Calculated properties

hybrid DFT (HSE06) predicts that sodium hydrogen sulfide (I4/m) (+2.4% (001) biaxial strain, out-of-plane dimension fixed) has a theoretical direct band gap of 3.862 eV.

hybrid DFT (HSE06) gives AuCuAl2O4 (P-6m2) (on the lattice of AuCuGa2O4) a theoretical band gap E_g of 2.18 eV.

r2SCAN0 predicts that LiNbS3 (R3c) has a theoretical band gap E_g of 2.30 eV.

hybrid DFT (HSE06) gives intermetallic HfTiAg (P4/nmm) a formation enthalpy of -0.06 eV/atom.

DFT (PBEsol) predicts that ordered Mg0.5Cd0.5Se0.25S0.75 (P1) (remark: doubtful) has a directionally averaged hole effective mass (harmonic mean) of 0.559 mₑ.

DFT (PBEsol) gives the francium cesium bromide FrCs3Br4 (Cmmm) (remark: without LO-TO splitting) a highest-frequency Γ mode without LO–TO splitting of 84 cm⁻¹.

MACE-MPA-0 (machine-learned potential) gives keutschite (AgCu2AsS4) a formation enthalpy of -0.17 eV/atom.

hybrid DFT (HSE06) gives intermetallic MgYPdGa (F-43m) (remark: without LO-TO splitting) a highest-frequency Γ mode without LO–TO splitting of 222 cm⁻¹.